Task: estimate the DFT (r2SCAN) result for W<sub>Ti</sub> in HfTiN<sub>2</sub> (P-6m2, No. 187) (substitution level 1/9).
Answer: density of states within about 0.4 eV of the Fermi level 0.299 states/eV per atom

Q: What does DFT (LDA) give for a (010) slab of orthorhombic nickel germanide (Pnma, No. 62) (film thickness 6.9 Å)?
A: The density of states within about 0.4 eV of the Fermi level is 0.501 states/eV per atom.

Q: What does DFT (PBEsol) give for N substituting for C in Zr2AlC MAX phase (P63/mmc) (1 in 8)?
A: The density of states within about 0.4 eV of the Fermi level is 0.391 states/eV per atom.

Q: What does PBE+D3(BJ) give for TaNbW<sub>2</sub>S<sub>8</sub> (P1, No. 1)?
A: The density of states within about 0.4 eV of the Fermi level is 0.414 states/eV per atom.

Q: What does DFT (PBE) give for HfTi2N3 (R32)?
A: The density of states within about 0.4 eV of the Fermi level is 0.603 states/eV per atom, the spin polarisation near the Fermi level is 18.86 % and the largest spin moment on one atom is 0.290 μB.

Q: What does DFT (PBE) give for neutral V<sub>Ta</sub> (6-fold site) in ε-tantalum nitride (P-62m, No. 189) (36-atom host supercell)?
A: The density of states within about 0.4 eV of the Fermi level is 0.200 states/eV per atom.

Task: estimate the DFT (r2SCAN) result for Si<sub>2</sub>CGe (R3m, No. 160).
Answer: density of states within about 0.4 eV of the Fermi level 0.133 states/eV per atom

Task: estimate the DFT (PBE) result for Al substituting for Sn in Cu3Sn (P63/mmc) (1 in 6).
Answer: density of states within about 0.4 eV of the Fermi level 0.279 states/eV per atom